ScSe (P63/mmc), v_Se^× center (site 1 of 2), supercell of 32 atoms; PBEsol; near-Fermi-level density of states (DOS, window half-width ≈ 0.4 eV) 0.538 states/eV per atom
NiRu3Co4Si3Ge (Pm); PBEsol+DMFT; largest persistent d-electron local moment in the paramagnet 0.478 Bohr magnetons; largest instantaneous d-shell magnetic moment 1.489 Bohr magnetons; quasiparticle mass enhancement 1.542